First-principles data

rutile germanium(IV) oxide (P4_2/mnm, tetragonal) by perturbation theory (r2SCAN) => electronic relative permittivity εel provided to AMSET 4.0
CdGe2O5 (P-1, triclinic) by perturbation theory (r2SCAN) => electronic relative permittivity εel provided to AMSET 3.9
Sr3AlO4F (I4/mcm, tetragonal) by perturbation theory (r2SCAN) => electronic relative permittivity εel provided to AMSET 3.2
BaCaSn (Pnma, orthorhombic), temperature: 900, bands: hse06, carriers: electrons, doping: 19 by perturbation theory (r2SCAN) => electronic relative permittivity εel provided to AMSET 14.2
orthorhombic copper cadmium germanium sulfide by perturbation theory (r2SCAN) => electronic relative permittivity εel provided to AMSET 7.8
zinc blende cadmium monosulfide (F-43m, cubic) by perturbation theory (r2SCAN) => electronic relative permittivity εel provided to AMSET 5.5
ordered ZnSe0.2S0.8 (I-4m2, tetragonal) by perturbation theory (r2SCAN) => electronic relative permittivity εel provided to AMSET 5.6
ordered Mg0.5Zn0.5Te (P-4m2, tetragonal) by perturbation theory (r2SCAN) => electronic relative permittivity εel provided to AMSET 6.3
α-germanium(II) selenide, temperature: 600, bands: hse06, carriers: holes, doping: 19 by perturbation theory (r2SCAN) => electronic relative permittivity εel provided to AMSET 12.7
RbSn3As3 (Pnma, orthorhombic) by perturbation theory (r2SCAN) => electronic relative permittivity εel provided to AMSET 11.3
Mg4Te3Se (Pmm2), temperature: 600, bands: hse06, carriers: holes, doping: 19 by perturbation theory (r2SCAN) => electronic relative permittivity εel provided to AMSET 4.8
Rb2GeS3 (C2/m, monoclinic), temperature: 600, bands: hse06, carriers: holes, doping: 19 by perturbation theory (r2SCAN) => electronic relative permittivity εel provided to AMSET 3.4
BaSnI4 (P2/c, monoclinic) by perturbation theory (r2SCAN) => electronic relative permittivity εel provided to AMSET 4.8
chalcopyrite CdSnP2 (I-42d) by perturbation theory (r2SCAN) => electronic relative permittivity εel provided to AMSET 10.7
MgCd2S3 (Imm2, orthorhombic) by perturbation theory (r2SCAN) => electronic relative permittivity εel provided to AMSET 4.8
Sr4As2O (I4/mmm, tetragonal) by perturbation theory (r2SCAN) => electronic relative permittivity εel provided to AMSET 6.7
PbSb2Te4 (R-3m, rhombohedral) by perturbation theory (r2SCAN) => electronic relative permittivity εel provided to AMSET 31.4
byströmite (magnesium antimonate) by perturbation theory (r2SCAN) => electronic relative permittivity εel provided to AMSET 3.8
Ca4Bi2O (I4/mmm, tetragonal) by perturbation theory (r2SCAN) => electronic relative permittivity εel provided to AMSET 8.7
Bi4CdSe7 (P2_1/m, monoclinic), temperature: 900, bands: hse06, carriers: electrons, doping: 19 by perturbation theory (r2SCAN) => electronic relative permittivity εel provided to AMSET 14.6
NaSbI4 (C2/m) by perturbation theory (r2SCAN) => electronic relative permittivity εel provided to AMSET 5.6
Cu2GaAlTe4 (I-4) by perturbation theory (r2SCAN) => electronic relative permittivity εel provided to AMSET 10.0
TlInS2-III (P63/mmc) by perturbation theory (r2SCAN) => electronic relative permittivity εel provided to AMSET 8.9
Y3ScO6 (R3, rhombohedral), temperature: 600, bands: hse06, carriers: holes, doping: 19 by perturbation theory (r2SCAN) => electronic relative permittivity εel provided to AMSET 4.0